First-principles data

VASP (PBE, rigid bands) predicts that CN|Si1Ge2Si1|H at +0.5% strain with 18×10¹² electrons per cm² has a gate voltage of -1.51 V and a capacitance-equivalent thickness t<sub>CET</sub> of 1.80 nm.
r2SCAN predicts that CN|Si2|Br at +2% strain with 25×10¹² electrons per cm² has a gate voltage of -1.32 V and a capacitance-equivalent thickness t<sub>CET</sub> of 1.71 nm.
Quantum ESPRESSO (PBE, charged gate) gives CH3|Ge4|CN with 11.5×10¹² holes per cm² a gate voltage of 0.130 V and a capacitance-equivalent thickness t<sub>CET</sub> of 1.72 nm.
r2SCAN predicts that H|Si2|F with 14×10¹² holes per cm² has a gate voltage of -1.34 V and a capacitance-equivalent thickness t<sub>CET</sub> of 1.74 nm.